{"formula": "α-cristobalite SiO2(101) with 4.9 single silanols per nm²", "case": "C atom (in C6H18N3Zr; bonded to 2 H, N and C; one of 2 alike) of the adsorbed product of the step O-Zr(NEtMe)3* + NH3 → O-Zr(NH2)(NEtMe)2* + HNEtMe (earlier: Zr(NEtMe)4 binds at O-H and loses NEtMe as HNEtMe), coverage 0.61 per nm²", "xc": "PBEsol ΔSCF on r²SCAN+rVV10 geometries", "remark": "its lab check passed, but had no case like this; the product may have lower forms", "C 1s binding energy (referenced to the vacuum level of the adsorbate-free surface, calibrated to one measured line) [eV]": 290.70}
{"formula": "hydroxylated monoclinic HfO2(-111), with 2.3 terminal OH, 2.3 bridging OH and 2.3 H2O per nm²", "case": "C atom (bonded to 3 H and C; C-C 1.49 Å) of intact adsorbed acetylacetone (enol), coverage 0.76 per nm²", "xc": "HSE06 ΔSCF on r²SCAN+rVV10 geometries", "remark": "its lab check passed, but had no case like this; at best metastable, as a reacted form is lower", "C 1s binding energy (referenced to the vacuum level of the adsorbate-free surface, calibrated to one measured line) [eV]": 290.47}